We ran r2SCAN (VASP) on O2 on a monolayer of Pt on Re(0001), bare and found that its O2 dissociation barrier is 0.27 eV, its O2 dissociative adsorption energy is -1.05 eV and its work function before O2 arrives is 4.98 eV.

We ran r²SCAN on Ir Σ11(113) GB + Si (interstitial, site 1) and found that its segregation energy per defect is -0.718 eV, its excess volume is 1.06 Å and its specific resistance is 0.7485 fΩ m².

When model 2 of the Σ27(115) Cu grain boundary is calculated with r²SCAN, the excess volume is 0.330 Å and the specific resistance is 0.1029 fΩ m².

We ran PET-MAD (a learned potential) on a (11-22) grain boundary in Ru with C in hole 1 and C in hole 3 and found that its segregation energy per defect is -0.156 eV, its boundary energy is 0.324 J/m² and its excess volume is 0.636 Å.

When oxygen adsorbed on a single atomic layer of iridium over ruthenium on osmium (0001) is calculated with PET-MAD (a learned potential), the O adsorption energy at 1/4 ML is -2.73 eV, the O adsorption energy from 1/4 to 1/2 ML is -2.20 eV, the O adsorption energy from 1/2 to 1 ML is -0.795 eV and the upright O vibration at 1/4 ML is 497 cm⁻¹.

When As_Ge on the film side of the a-Ti₀.₅₀(Si,Ge)0.50/Si₀.₅Ge₀.₅ interface (site 6, coordinated by 5 Ti and 2 Si, sample 6) is calculated with r²SCAN, the volume added by the dopant is 0.364 Å³, the energy left once the dopant is taken out is 0.0013 eV and the volume change left once the dopant is taken out, in size is 0.12 Å³.

We ran PET-MAD (a learned potential) on Te hopping along Si²⁺-O-Si²⁺ at a Si(001)/SiO2 interface, model A (across 10: Si-O-Si 139°) and found that its formation energy relative to the atom in crystalline Si is 1.05 eV and its migration barrier is 0.241 eV.

We ran PET-MAD (a learned potential) on a Σ13(320) grain boundary in Mo, second form, with C in hole 1 and O in hole 2 and found that its segregation energy per defect is -2.30 eV, its boundary energy is -0.0993 J/m² and its excess volume is 0.338 Å.

We ran kinetic Monte Carlo on PET-MAD (a learned potential) on O on Co(0001) exposed to 30 L O₂ at 400 K and found that its oxygen coverage is 0.69 ML.

We ran HSE06 + SOC on the Se impurity with 3 titanium and 7 silicon neighbours in a cavity of the amorphous Ti₀.₅₀Si₀.₅₀ overlayer contacting the Si substrate (site 2 of wide sample 2) and found that its segregation energy from the bulk is -2.36 eV and its shift of the electron barrier is -0.0317 eV.

We ran PET-MAD (a learned potential) on the elementary diffusion step of germanium along O–Si(IV)–O at the SiO₂/Si(001) interface with +0.7% applied strain (model A, around site 18, Si–O–Si bridge angles 144° and 154°) and found that its energy change in the hop is 1.08 eV and its migration barrier is 1.36 eV.

We ran HSE06 + SOC on Al for Si in plane 4 (site 1, with 4 Si as neighbours) at a contact of amorphous Co0.50Si0.50 on Si, sample 1 and found that its segregation energy from the bulk is -0.401 eV and its shift of the electron barrier is 0.436 eV.